compound; functional; result
Cmc21 Si2N2O(110) on P63/mmc CaIn2P2(0001); r2SCAN+rVV10 with HSE06 band edges; "valence band step from CaIn2P2 to Si2N2O -2.21 eV; conduction band step from CaIn2P2 to Si2N2O 3.30 eV"
AlAs(110) on a cubic La2O3(110) substrate; r2SCAN+rVV10 with HSE06 band edges; "valence band step from La2O3 to AlAs 2.67 eV; conduction band step from La2O3 to AlAs -0.26 eV"
NaTlO2(10-11) on a SiSe2(100) substrate; r2SCAN+rVV10 with HSE06 band edges; "valence band step from SiSe2 to NaTlO2 0.32 eV; conduction band step from SiSe2 to NaTlO2 -0.51 eV"
LuPO4(110) on a LaNbO4(010) substrate; r2SCAN+rVV10 with HSE06 band edges; "valence band step from LaNbO4 to LuPO4 -0.19 eV; conduction band step from LaNbO4 to LuPO4 2.84 eV"